Calculated properties

SnSe, doped with 10^19.75 cm⁻³ Na, grown at 700 °C with anion share 1 was studied in HSE (33% exact exchange) defect energies in mass action, where its log₁₀ of the valence-band hole concentration in cm⁻³ equals 19.98, its log10 of the number of compensating elementary charges per cm³ equals 16.79, its common logarithm of the solubility per cubic centimeter equals 20.07 and its dopant supersaturation equals -0.101 eV. Within HSE (33% exact exchange) defect energies in mass action, phosphorus-doped CdTe with a dopant concentration of 10^18.3 cm⁻³, grown at 1000 °C and anion share 0.2 is found to have a log₁₀ of the valence-band hole concentration in cm⁻³ of 18.03 and a dopant supersaturation of -0.329 eV.